Calculated properties

We ran r²SCAN on CaPdN (space group No. 131) and found that its V/N is 16.6 Å3/atom.